When the Σ31 (7-32)[11-2] symmetric tilt grain boundary in CsCl-type NiAl is calculated with GGA-PBEsol (remark: not checked against measurements; a lower structure may exist), the grain boundary energy is 1.167 J/m².
When the Σ21 (541)[-111] symmetric tilt grain boundary in rock-salt TiN is calculated with GGA-PBEsol (remark: not checked against measurements), the grain boundary energy is 2.485 J/m².
We ran GGA-PBEsol on the asymmetric 26.5° grain boundary (7 -12 4)/(-13 -6 2) (Σ19) in fcc Ir (remark: not checked against measurements) and found that its grain boundary energy is 2.29 J/m².
When the Σ37 (743)[-111] symmetric tilt grain boundary in CsCl-type RuAl is calculated with r²SCAN (remark: not checked against measurements; may depend on the cell's size), the grain boundary energy is 1.372 J/m² and the excess volume per area is 0.19 Å.
We ran RPBE on the asymmetric 21.8° grain boundary (1 -5 3)/(1 -17 5) (Σ21) in fcc Cu (remark: not checked against measurements) and found that its grain boundary energy is 0.65 J/m².
We ran GGA-PBEsol on the Σ17 (223)[1-10] symmetric tilt grain boundary in fluorite NiSi2 (remark: not checked against measurements; a lower structure may exist; may depend on the cell's size) and found that its grain boundary energy is 0.890 J/m².
When the Σ27 (552)[1-10] symmetric tilt grain boundary in fcc Al is calculated with r²SCAN (remark: this method missed its lab check), the grain boundary energy is 0.639 J/m² and the excess volume per area is 0.42 Å.
We ran r²SCAN on the Σ31 (651)[-111] symmetric tilt grain boundary in bcc Ta (remark: this method missed its lab check; may depend on the cell's size) and found that its grain boundary energy is 1.076 J/m² and its excess volume per area is 0.08 Å.
We ran GGA-PBEsol on the asymmetric 21.8° grain boundary (1 -5 3)/(1 -17 5) (Σ21) in bcc Mo (remark: not checked against measurements) and found that its grain boundary energy is 2.07 J/m².
When the Σ3 (110) twist grain boundary in rock-salt MgO is calculated with r²SCAN (remark: not checked against measurements), the grain boundary energy is 2.531 J/m² and the excess volume per area is 0.97 Å.
When the Σ15 (5-12)[11-2] symmetric tilt grain boundary in fcc Rh is calculated with GGA-PBEsol (remark: the same calculation in r2SCAN missed its lab check), the grain boundary energy is 1.694 J/m².
When the asymmetric 64° grain boundary (7 -5 10)/(3 -1 22) in C11b WSi2 is calculated with RPBE (remark: not checked against measurements; a lower structure may exist), the grain boundary energy is 2.15 J/m².
We ran RPBE on the Σ33 [1$\bar{1}$0](225) symmetrical tilt grain boundary in face-centered cubic gold (remark: the same calculation in r2SCAN missed its lab check; a lower structure may exist; may depend on the cell's size) and found that its grain boundary energy is 0.222 J/m².
When the (42$\bar{6}$1) twin boundary in Mg-type Ru is calculated with RPBE (remark: the same calculation in r2SCAN missed its lab check), the grain boundary energy is 1.844 J/m².
When the Σ5 (430)/(100)[001] asymmetric tilt grain boundary in diamond-cubic Ge is calculated with r²SCAN (remark: not checked against measurements), the grain boundary energy is 0.351 J/m² and the excess volume per area is 0.10 Å.
We ran r²SCAN on the Σ75 (7-51)[11-2] symmetric tilt grain boundary in fcc Ag (remark: this method missed its lab check; a lower structure may exist) and found that its grain boundary energy is 0.413 J/m² and its excess volume per area is 0.27 Å.
When the Σ41 (443)[1-10] symmetric tilt grain boundary in CsCl-type IrAl is calculated with r²SCAN (remark: not checked against measurements; may depend on the cell's size), the grain boundary energy is 1.475 J/m² and the excess volume per area is 0.53 Å.
When the Σ3 (112)[1-10] symmetric tilt grain boundary in fluorite CoSi2 is calculated with RPBE (remark: not checked against measurements; may include another fault beside the boundary; a lower structure may exist), the grain boundary energy is 0.570 J/m².
When the Σ29 (520)[001] symmetric tilt grain boundary in CsCl-type RhAl is calculated with r²SCAN (remark: not checked against measurements), the grain boundary energy is 1.643 J/m² and the excess volume per area is 0.51 Å.
When the Σ41 (338)[1-10] symmetric tilt grain boundary in bcc W is calculated with GGA-PBEsol (remark: the same calculation in r2SCAN missed its lab check), the grain boundary energy is 2.356 J/m².
We ran GGA-PBEsol on the Σ55 (756)[11-2] symmetric tilt grain boundary in bcc Nb (remark: the same calculation in r2SCAN missed its lab check) and found that its grain boundary energy is 1.321 J/m².
When the (11$\bar{2}$1) twin boundary in WC-type TaN is calculated with RPBE (remark: not checked against measurements), the grain boundary energy is 2.174 J/m².
We ran GGA-PBEsol on the Σ9 (221)[1-10] symmetric tilt grain boundary in L12 Al3Sc (remark: not checked against measurements) and found that its grain boundary energy is 0.915 J/m².